r2SCAN with a full core hole run on amorphous InGaZnO4 of low density (4.75 g/cm³), O atom (neighbours Ga at 1.79 Å (which has 4 O), In at 2.09 Å (5 O), In at 2.21 Å (4 O); 2.82 Å from the defect) at an O vacancy (charge 0; the missing O was bonded to 1 In, 1 Ga and 1 Zn; nearest metals In at 1.5 Å, Zn at 1.7 Å, Ga at 2.7 Å, Zn at 2.9 Å and Zn at 3.5 Å), 1 eV broadening, energy scale calibrated to ZnO's measured peak (remark: such values missed their lab check; a learned potential made the glass; includes a lasting rearrangement of the glass) finished: onset of the O K-edge absorption (where the cross-section reaches 0.25 Mb) = 531.29 eV, centroid of the O K-edge absorption (over 528 to 548 eV) = 538.40 eV, peak energy of the O K-edge absorption (1st of 4 peaks) = 533.4 eV, peak energy of the O K-edge absorption (2nd of 4 peaks) = 535.3 eV, peak energy of the O K-edge absorption (3rd of 4 peaks) = 537.3 eV, peak energy of the O K-edge absorption (4th of 4 peaks) = 541.9 eV
r2SCAN with a full core hole run on amorphous Ga2O3, O atom (of a hydroxyl; neighbours Ga at 1.85 Å (which has 4 O), Ga at 1.94 Å (5 O); H at 1.008 Å; 1.01 Å from the defect) at interstitial H (charge +1; as a hydroxyl; nearest metals Ga at 2.2 Å, Ga at 2.3 Å, Ga at 2.6 Å, Ga at 2.9 Å and Ga at 2.9 Å), 1 eV broadening, energy scale calibrated to ZnO's measured peak (remark: such values missed their lab check; a learned potential made the glass; includes a lasting rearrangement of the glass) finished: onset of the O K-edge absorption (where the cross-section reaches 0.25 Mb) = 533.83 eV, centroid of the O K-edge absorption (over 528 to 548 eV) = 540.06 eV, peak energy of the O K-edge absorption (the only peak) = 539.7 eV
LAK with a full core hole on r2SCAN geometries run on non-crystalline In-Ga oxide of metal composition In:Ga = 1:1, O atom (neighbours Ga at 1.81 Å (which has 4 O), Ga at 1.83 Å (4 O), In at 2.19 Å (6 O); 1.63 Å from the defect) at an O vacancy (charge +2; the missing O was bonded to 1 In and 3 Ga; nearest metals In at 2.0 Å, Ga at 2.3 Å, Ga at 2.5 Å, Ga at 2.6 Å and Ga at 2.9 Å), convolved with a 1 eV broadening function, energies calibrated on the observed peak of ZnO (remark: such values missed their lab check; a learned potential made the glass) finished: onset of the O K-edge absorption (where the cross-section reaches 0.25 Mb) = 532.16 eV, centroid of the O K-edge absorption (over 528 to 548 eV) = 539.22 eV, peak energy of the O K-edge absorption (1st of 6 peaks) = 533.7 eV, peak energy of the O K-edge absorption (2nd of 6 peaks) = 535.1 eV, peak energy of the O K-edge absorption (3rd of 6 peaks) = 537.0 eV, peak energy of the O K-edge absorption (4th of 6 peaks) = 541.4 eV
LAK with a full core hole on r2SCAN geometries run on amorphous In-Ga-Zn oxide (In:Ga:Zn = 1:3:2), O atom (of a hydroxyl; neighbours Ga at 1.97 Å (which has 4 O), Zn at 2.00 Å (4 O), Zn at 2.08 Å (4 O); H at 1.013 Å; 1.01 Å from the defect) at interstitial H (charge +1; as a hydroxyl; nearest metals Ga at 2.5 Å, Zn at 2.6 Å, Zn at 2.6 Å, Zn at 2.7 Å and Zn at 2.7 Å), 1 eV broadening, energy scale calibrated to ZnO's measured peak (remark: such values missed their lab check; a learned potential made the glass) finished: onset of the O K-edge absorption (where the cross-section reaches 0.25 Mb) = 533.98 eV, centroid of the O K-edge absorption (over 528 to 548 eV) = 539.77 eV, peak energy of the O K-edge absorption (1st of 2 peaks) = 536.1 eV, peak energy of the O K-edge absorption (2nd of 2 peaks) = 539.2 eV
r2SCAN with half a core hole run on amorphous In-Ga-Zn oxide (In:Ga:Zn = 2:1:2), O atom (of a hydroxyl; neighbours Zn at 1.93 Å (which has 4 O), Zn at 2.07 Å (4 O), In at 2.43 Å (5 O); H at 0.979 Å; 0.98 Å from the defect) at interstitial H (charge +1; as a hydroxyl; nearest metals Zn at 2.4 Å, Zn at 2.5 Å, In at 2.8 Å, Ga at 3.0 Å and In at 3.1 Å), 1 eV broadening, energy scale calibrated to ZnO's measured peak (remark: such values missed their lab check; a learned potential made the glass) finished: onset of the O K-edge absorption (where the cross-section reaches 0.25 Mb) = 533.68 eV, centroid of the O K-edge absorption (over 528 to 548 eV) = 539.81 eV, peak energy of the O K-edge absorption (1st of 2 peaks) = 536.8 eV, peak energy of the O K-edge absorption (2nd of 2 peaks) = 539.3 eV
LAK with a full core hole on r2SCAN geometries run on amorphous indium gallium zinc oxide with an atomic ratio of In:Ga:Zn = 4:1:1, O atom (neighbours In at 2.14 Å (which has 5 O), In at 2.18 Å (5 O), In at 2.22 Å (4 O), In at 2.23 Å (5 O); 2.48 Å from the defect) at an O vacancy (charge 0; the missing O was bonded to 3 In; nearest metals In at 1.5 Å, In at 1.9 Å, In at 2.9 Å, In at 3.5 Å and In at 3.7 Å), convolved with a 1 eV broadening function, energies calibrated on the observed peak of ZnO (remark: such values missed their lab check; a learned potential made the glass; the structure isn't a minimum in HSE06) finished: onset of the O K-edge absorption (where the cross-section reaches 0.25 Mb) = 531.35 eV, centroid of the O K-edge absorption (over 528 to 548 eV) = 538.27 eV, peak energy of the O K-edge absorption (1st of 2 peaks) = 533.2 eV, peak energy of the O K-edge absorption (2nd of 2 peaks) = 539.6 eV
r2SCAN with half a core hole run on amorphous indium gallium zinc oxide with an atomic ratio of In:Ga:Zn = 3:1:1, O atom (neighbours In at 2.12 Å (which has 6 O), In at 2.14 Å (6 O), In at 2.18 Å (5 O), In at 2.28 Å (4 O); 3.66 Å from the defect) at an O vacancy (charge 0; the missing O was bonded to 3 In; nearest metals In at 1.7 Å, In at 2.0 Å, In at 2.6 Å, Zn at 3.3 Å and In at 3.6 Å), convolved with a 1 eV broadening function, energies calibrated on the observed peak of ZnO (remark: such values missed their lab check; a learned potential made the glass) finished: onset of the O K-edge absorption (where the cross-section reaches 0.25 Mb) = 531.33 eV, centroid of the O K-edge absorption (over 528 to 548 eV) = 538.54 eV, peak energy of the O K-edge absorption (1st of 2 peaks) = 533.2 eV, peak energy of the O K-edge absorption (2nd of 2 peaks) = 540.4 eV
r2SCAN with half a core hole run on amorphous In-Ga oxide (In:Ga = 3:1), O atom (neighbours Ga at 1.84 Å (which has 4 O), In at 2.10 Å (6 O), In at 2.17 Å (6 O); 2.51 Å from the defect) at an O vacancy (charge 0; the missing O was bonded to 1 In and 2 Ga; nearest metals Ga at 1.5 Å, In at 1.9 Å, Ga at 2.4 Å, Ga at 2.7 Å and Ga at 3.5 Å), 1 eV broadening, energy scale calibrated to ZnO's measured peak (remark: such values missed their lab check; a learned potential made the glass) finished: onset of the O K-edge absorption (where the cross-section reaches 0.25 Mb) = 531.04 eV, centroid of the O K-edge absorption (over 528 to 548 eV) = 539.13 eV, peak energy of the O K-edge absorption (1st of 2 peaks) = 532.6 eV, peak energy of the O K-edge absorption (2nd of 2 peaks) = 538.8 eV
LAK with a full core hole on r2SCAN geometries run on amorphous indium gallium zinc oxide with an atomic ratio of In:Ga:Zn = 4:2:3, O atom (neighbours Zn at 1.93 Å (which has 4 O), Zn at 2.06 Å (4 O), Zn at 2.07 Å (4 O), In at 2.18 Å (5 O); 2.58 Å from the defect) at an O vacancy (charge +2; the missing O was bonded to 2 In and 2 Zn; nearest metals In at 2.2 Å, Zn at 2.3 Å, Zn at 2.4 Å, In at 2.5 Å and In at 3.4 Å), convolved with a 1 eV broadening function, energies calibrated on the observed peak of ZnO (remark: such values missed their lab check; a learned potential made the glass) finished: onset of the O K-edge absorption (where the cross-section reaches 0.25 Mb) = 531.53 eV, centroid of the O K-edge absorption (over 528 to 548 eV) = 538.35 eV, peak energy of the O K-edge absorption (1st of 2 peaks) = 534.3 eV, peak energy of the O K-edge absorption (2nd of 2 peaks) = 537.0 eV
LAK with a full core hole on r2SCAN geometries run on amorphous indium gallium zinc oxide with an atomic ratio of In:Ga:Zn = 1:3:6, O atom (neighbours Zn at 2.01 Å (which has 4 O), Zn at 2.08 Å (5 O), Zn at 2.11 Å (4 O), In at 2.23 Å (6 O)), undefected host, quenched structure no. 2, broadening width 1 eV, energies corrected to reproduce the experimental peak in ZnO (remark: such values missed their lab check; a learned potential made the glass) finished: onset of the O K-edge absorption (where the cross-section reaches 0.25 Mb) = 531.44 eV, centroid of the O K-edge absorption (over 528 to 548 eV) = 538.60 eV, peak energy of the O K-edge absorption (1st of 2 peaks) = 533.6 eV, peak energy of the O K-edge absorption (2nd of 2 peaks) = 542.5 eV
r2SCAN with half a core hole run on amorphous indium gallium zinc oxide with an atomic ratio of In:Ga:Zn = 2:2:1, mean spectrum of 8 random O atoms, undefected host, quenched structure no. 3, broadening width 1 eV, energies corrected to reproduce the experimental peak in ZnO (remark: such values missed their lab check; a learned potential made the glass) finished: onset of the O K-edge absorption (where the cross-section reaches 0.25 Mb) = 531.58 eV, centroid of the O K-edge absorption (over 528 to 548 eV) = 538.64 eV, peak energy of the O K-edge absorption (1st of 2 peaks) = 533.6 eV, peak energy of the O K-edge absorption (2nd of 2 peaks) = 538.2 eV
r2SCAN with half a core hole run on amorphous indium gallium zinc oxide with an atomic ratio of In:Ga:Zn = 1:2:1, O atom (of a hydroxyl; neighbours Ga at 1.87 Å (which has 4 O), In at 2.21 Å (6 O), Zn at 2.30 Å (5 O); H at 0.977 Å; 0.98 Å from the defect) at interstitial H (charge +1; as a hydroxyl; nearest metals Ga at 2.4 Å, Zn at 2.7 Å, In at 2.7 Å, Ga at 2.8 Å and In at 3.0 Å), convolved with a 1 eV broadening function, energies calibrated on the observed peak of ZnO (remark: such values missed their lab check; a learned potential made the glass) finished: onset of the O K-edge absorption (where the cross-section reaches 0.25 Mb) = 534.75 eV, centroid of the O K-edge absorption (over 528 to 548 eV) = 540.26 eV, peak energy of the O K-edge absorption (1st of 2 peaks) = 538.9 eV, peak energy of the O K-edge absorption (2nd of 2 peaks) = 541.4 eV